We ran r2SCAN meta-GGA on Cd_Te in cadmium telluride (CdTe) (in the q = +2 charge state) (remark: such values missed their lab check, which had only other elements) and found that its initial-state Cd 3d binding-energy shift from the perfect crystal (one atom 0.0 Å from the defect's centre) is 0.91 eV, its initial-state Cd 3d binding-energy shift from the perfect crystal (mean over 3 atoms 3.3 Å from the defect's centre) is 0.89 eV, its initial-state Cd 3d binding-energy shift from the perfect crystal (one atom 3.4 Å from the defect's centre) is 0.90 eV, its initial-state Te 3d binding-energy shift from the perfect crystal (mean over 3 atoms 4.6 Å from the defect's centre) is 0.59 eV and its initial-state Te 3d binding-energy shift from the perfect crystal (mean over 8 atoms 4.7 Å from the defect's centre) is 0.60 eV.